DFT results

Calculations on neutral C_i in AlIrCu in #47 (24 atoms/cell) with DFT-PBEsol yield a D(E) averaged from about 0.4 eV below to about 0.4 eV above EF of 0.321 states/eV per atom.